[DFT-r2SCAN] trigonal KNaCu₂Te₂ (space group P3̄m1): hole effective mass (harmonic mean over directions) = 0.225 m_0
[DFT (LDA)] orthorhombic CaO₄Cl₂ (space group Ccce), ultrathin sheet, 1L (remark: doubtful): hole effective mass (harmonic mean over directions) = 3.858 m_0
[DFT-HSE06] rhombohedral Cs₂InBiI₆ (space group R3) (remark: doubtful): hole effective mass (harmonic mean over directions) = 0.128 m_0
[DFT-r2SCAN] Si2GeO6 (space group Ima2) (remark: doubtful): hole effective mass (harmonic mean over directions) = 4.918 m_0